Computed values

r²SCAN predicts that a neutral Ni vacancy in tetragonal lanthanum nickel antimonide (LaNi$_{2}$Sb$_{2}$) [P4/nmm] has a M$_{tot}$(with vacancy) − M$_{tot}$(pristine) of 0.00 μB.
r²SCAN gives a neutral O vacancy in rosiaite-type CoGeTeO$_{6}$ a M$_{tot}$(with vacancy) − M$_{tot}$(pristine) of 0.00 μB.
r²SCAN gives a neutral Zn vacancy in cubic MgZn$_{2}$Ge$_{6}$As$_{8}$ [P4$_{3}$32] a M$_{tot}$(with vacancy) − M$_{tot}$(pristine) of 2 μB.
r²SCAN predicts that a neutral S vacancy in tetragonal NaSr$_{4}$SiS$_{4}$ [P$\bar{4}$2$_{1}$m] has a M$_{tot}$(with vacancy) − M$_{tot}$(pristine) of 0.00 μB.
r²SCAN gives a neutral Cd vacancy in triclinic ordered Na$_{0.75}$Li$_{0.25}$CdAlP$_{2}$ [P1] a M$_{tot}$(with vacancy) − M$_{tot}$(pristine) of 0.00 μB.
r²SCAN predicts that a neutral Ir vacancy in cubic iridium gallium silicide (Ir$_{13}$Ga$_{12}$Si$_{16}$) [Pm$\bar{3}$m] has a M$_{tot}$(with vacancy) − M$_{tot}$(pristine) of 0.00 μB.
HSE06 gives a neutral O vacancy in triclinic Cs$_{4}$BeGa$_{3}$Ti$_{3}$O$_{12}$(AsO$_{4}$) [P1] a M$_{tot}$(with vacancy) − M$_{tot}$(pristine) of 0.00 μB.
r2SCAN+rVV10 gives a neutral Te vacancy in LiY2AgTe4 [P3m1] a M$_{tot}$(with vacancy) − M$_{tot}$(pristine) of 0.00 μB.
r2SCAN+rVV10 gives a neutral Se vacancy in Y5Al3Se12 [Ia-3d] a M$_{tot}$(with vacancy) − M$_{tot}$(pristine) of 0.00 μB.
r²SCAN gives a neutral O vacancy in Tl2Ir2O7 [Imma] a M$_{tot}$(with vacancy) − M$_{tot}$(pristine) of -7.24 μB.
r²SCAN predicts that a neutral Cd vacancy in triclinic Mg$_{2}$Cd$_{15}$Al$_{2}$Si$_{6}$O$_{32}$ [P$\bar{1}$] has a M$_{tot}$(with vacancy) − M$_{tot}$(pristine) of 1.88 μB.
r2SCAN+D4 predicts that a neutral S vacancy in trigonal thorium zirconium sulfide (ThZr$_{3}$S$_{8}$) [P$\bar{3}$m1] has a M$_{tot}$(with vacancy) − M$_{tot}$(pristine) of 1.81 μB.